## CaMg3 (#139), same cell size and shape as Mg3Y
vdW-DF-cx results
calculated Eg: 0.0 eV

## Hf4SSe5Te2 (#6)
HSE06 results
calculated Eg: 0.3 eV

## BiHgOTe (#5)
B1WC results
calculated Eg: 0.5 eV

## Pd2Au3Ni3 (#21)
HISS results
calculated Eg: 0.0 eV

## LiIrSe2 (R-3m), -3% biaxial strain in the (11-20) plane
r2SCAN results
calculated Eg: 0.9 eV

## NaS (#2), same cell size and shape as NaSe
evGW@r2SCAN results
calculated Eg: 4.7 eV

## MgSi2 (#166)
MS1 results
calculated Eg: 0.0 eV

## Al2Hg2MgBa (#164)
SCAN results
calculated Eg: 0.0 eV

## MoBr6 (P-31m)
HISS results
calculated Eg: 1.0 eV

## MgCdCu (P4/nmm)
AM05 results
calculated Eg: 0.0 eV

## CuBa4NaC2O10 (#121)
HSE06 results
calculated Eg: 2.8 eV

## AlScO3 (#161)
PBEsol results
calculated Eg: 4.7 eV